Simulation summary

Crystal  Space group  System  observed  Theory  Remark  Result
ordered Ba<sub>1.5</sub>Ca<sub>0.5</sub>Mg  P4/mmm, tetragonal  -  -  r2SCAN+SOC  -  E<sub>f</sub> -0.03 eV atom⁻¹
Ti<sub>5</sub>TaSb<sub>2</sub>  P-4m2, tetragonal  neutral Ta on the Ti site (site 1 of 2), 32-atom cell  -  PBEsol  -  DOS within ~0.4 eV of E<sub>F</sub> 1.334 states/eV per atom
LiCl  F-43m  neutral Cl vacancy, 54-atom cell  -  MS0  -  net μ<sub>spin</sub> per cell 1 μB; largest local spin magnetic moment μ<sub>spin</sub> 0.011 μB
YPd<sub>8</sub>Ga<sub>4</sub>  C2/m, monoclinic  -  -  PBEsol  -  DOS within ~0.4 eV of E<sub>F</sub> 0.409 states/eV per atom
Hf<sub>5</sub>Sn<sub>3</sub>  P6<sub>3</sub>/mcm, hexagonal  neutral interstitial B, 32-atom cell, Hf-rich  -  r2SCAN+rVV10  -  energy of formation -2.29 eV
Cr<sub>3</sub>Rh<sub>4</sub> (100) surface  I4/mmm, tetragonal  6.6 Å film  -  PBEsol  doubtful  net magnetic moment μ 0.07 Bohr magnetons per atom
HgS (mercury sulfide)  P4<sub>2</sub>/mnm, tetragonal  -  HgS (cinnabar, P3121): density = 8.12 g/cm³ (293 K)  r²SCAN  -  cell length a 7.199 Å; cell length c 4.220 Å; D<sub>calc</sub> 7.065 g cm⁻³; ⟨d<sub>NN</sub>⟩ 2.514 Å; min. internuclear distance 2.514 Å
Zr<sub>3</sub>TiIn<sub>3</sub>Se<sub>8</sub>  R-3m, rhombohedral  -  -  HISS  -  DOS within ~0.4 eV of E<sub>F</sub> 0.412 states/eV per atom